Er4Pt9Al24 (P-1), (010) surface, ending in Al over PtAl; r2SCAN meta-GGA; surface energy per unit area: 1.82 J/m^2
La$_6$SiSe$_2$S$_3$(11$\bar{2}$) surface (C2/m, no. 12), La$_6$SiSe$_2$S$_3$ termination above La$_6$SiSe$_2$S$_3$; r2SCAN+rVV10; surface energy per unit area: 0.79 J/m^2
CrO$_2$F$_2$(100) surface (P2$_1$/c, no. 14), O termination above O and Cr; r2SCAN+rVV10; surface energy per unit area: 0.14 J/m^2
Ca$_2$Ti$_3$O$_8$(31$\bar{1}$) surface (C2/m, no. 12), 2 O termination above Ti; r2SCAN meta-GGA; surface energy per unit area: 0.74 J/m^2
TiSb$_2$(110) surface (I4/mcm, no. 140), a half layer of Sb termination above Sb; r2SCAN meta-GGA; surface energy per unit area: 0.96 J/m^2
Ti$_6$Mo$_2$Zn(010) surface (C2/m, no. 12), Ti$_6$Mo$_2$Zn termination above Ti$_6$Mo$_2$Zn; r2SCAN meta-GGA; surface energy per unit area: 2.03 J/m^2
BaZrV$_2$O$_8$(10$\bar{1}$2) surface (P$\bar{3}$m1, no. 164), O termination above O; r2SCAN meta-GGA; surface energy per unit area: 0.53 J/m^2
ilmenite-type MgSiO$_3$(01$\bar{1}$2) surface, O termination above O and Mg; r2SCAN meta-GGA; surface energy per unit area: 1.46 J/m^2
Sc$_5$Al(110) surface (Cmmm, no. 65), a half layer of Sc termination above Sc and Sc; r2SCAN meta-GGA; surface energy per unit area: 1.43 J/m^2
1T-TaS2 (P-3m1), (0001) surface, ending in S over Ta; r2SCAN+rVV10; surface energy per unit area: 0.20 J/m^2
ScNi2In (Fm-3m), (110) surface, ending in ScNi2In over ScNi2In; r2SCAN meta-GGA; surface energy per unit area: 1.44 J/m^2
YPdGa$_2$(001) surface (Cmcm, no. 63), Ga termination above YPd; r2SCAN meta-GGA; surface energy per unit area: 1.47 J/m^2
Cu$_3$Sn(10$\bar{1}$0) surface (P6$_3$/mmc, no. 194), Sn termination above Cu; r2SCAN meta-GGA; surface energy per unit area: 0.93 J/m^2
Sr$_2$Bi$_3$(110) surface (Pnna, no. 52), Bi termination above Bi and Bi; r2SCAN+rVV10; surface energy per unit area: 0.52 J/m^2
Zr$_3$Al$_2$(101) surface (P4$_2$/mnm, no. 136), Al termination above Zr; r2SCAN meta-GGA; surface energy per unit area: 1.80 J/m^2
Rb$_2$LiLa(BO$_3$)$_2$(001) surface (P2$_1$/c, no. 14), BO termination above Rb; r2SCAN meta-GGA; surface energy per unit area: 0.84 J/m^2